With r²SCAN+rVV10, we obtain for SiMe3(NMe2) adsorbed on bare TaC(100) (coverage 0.78 per nm², intact) a shortest interfacial N-Ta bond, adsorbate N to substrate Ta of 2.57 Å, a largest Si-N bond length change, adsorbed minus free molecule of 0.076 Å and a largest C-N bond length change, adsorbed minus free molecule of 0.035 Å.